Computed values

Crystal, Space group, Case, Method, Calculated VBM–CBM gap [eV], expt.
AgBrCl, No. 8, "two-dimensional (2D) nanosheet, 2 layers", rVV10, 0.00, -
hafnium iron germanide (HfFe₄Ge₂), No. 136, -, HSE12s, 0.00, -
Cd₃MgS₂Se₂(112̄0) slab, No. 160, 6.3 Å film, r2SCAN+D3(BJ)-ATM, 2.27, -
strontium calcium zirconium nitride (SrCaZr₂N₄), No. 74, -, r2SCAN, 0.00, -
NiAu₈ intermetallic, No. 139, "(001)-oriented surface, 4.0 Å film", PBEsol, 0.00, -
V₂Ru₂Ga intermetallic, No. 63, "(110)-oriented surface, 11.9 Å film", r2SCAN+SOC, 0.00, -
michenerite (BiPdTe), -, "(001)-oriented surface, 6.6 Å film", PBEsol, 0.26, "bulk BiPdTe (cobaltite type, P213): band gap = 0 eV (a metal, no gap)"
AuHS, Aem2, "sheet, 3 layers", HSE06+D3, 2.95, -